DFT results

We ran HSE03 on a nanosheet of PtSnSSe3 (remark: doubtful: it includes the strain energy of another functional's geometry) and found that its energy of mixing from Pt2SSe3 and Sn2SSe3 as such sheets is -11.35 meV/atom.